First-principles data

Hg2SSe in #11 / mTASK / me*: 0.49 m_0
AlAs2BGaP in #5 / WC (remark: doubtful) / me*: 0.39 m_0
KClF2 in R-3m / r²SCAN+D3(BJ)-ATM / me*: 1.35 m_0
AlPSe3 in #146, two-dimensional structure, 2-layer stack / vdW-DF3-opt2 / me*: 0.21 m_0
Al4AsPSb2 in #156 / r²SCAN / me*: 0.23 m_0
CaMg3F8 in Pm-3m / rSCAN / me*: 0.51 m_0
Al5Ga4InP4Sb6 in #8 / r²SCAN / me*: 0.20 m_0
Ba2AsH in P4/nmm / HSE / me*: 0.29 m_0
Sn2PtSe6 in R-3, sheet, 2 layers / vdW-DF3-opt2 / me*: 1.21 m_0
CaRb2S3SeZn2 in #8 / DFT-LDA / me*: 0.24 m_0
Ba3SrTa2O9 in P-3m1 / GGA-PBEsol (remark: doubtful: the result may have an error that comes from the set-up or the analysis) / me*: 0.68 m_0
MnAs2F12 in P-1 / HSE / me*: 0.78 m_0
CaPb2Te3 in Immm / GGA-PBEsol / me*: 0.16 m_0
Hf2ZrSnS8 in C2/m / BEEF-vdW / me*: 0.59 m_0
AlGeLiO6Si in #3 / DFT-LDA / me*: 0.52 m_0
GaSeTe in P1 / r²SCAN / me*: 0.36 m_0
Ba2MgP2 in #36 / r²SCAN+SOC / me*: 0.46 m_0
MoO8WZr in #8 / rSCAN / me*: 0.89 m_0
Ba2Lu2O5SrTe in #139 / r²SCAN / me*: 0.48 m_0
Al2BGaN4 in #82 / GGA-PBEsol / me*: 0.47 m_0
AgC2Na in #123 / MS2 / me*: 0.37 m_0
Al5P4Sb in I-4 / HSE (remark: doubtful) / me*: 0.31 m_0
NiO8Pt3 in #166, two-dimensional structure, 2-layer stack / r²SCAN+rVV10 (remark: doubtful) / me*: 2.73 m_0
BrCl4Cs2GeI in #107 / HSE / me*: 0.57 m_0
CaAlSiN3 in P21 / r²SCAN / me*: 1.12 m_0
InAlGa3Sb5 in Cm / HSE / me*: 0.04 m_0
CaMgAgInSe4 in I-4 / GGA-PBEsol / me*: 0.16 m_0
BaClH in #129 / GGA-PBEsol / me*: 0.53 m_0
Ga5N6Sc in #12 / GLLB-SC / me*: 0.40 m_0
BrHHfSe in #160 / rev-vdW-DF2 / me*: 0.61 m_0
Ga2In3N6Sc in #25 / GGA-PBEsol / me*: 0.14 m_0
BeCd2O3 in #36 / HSE12 / me*: 0.30 m_0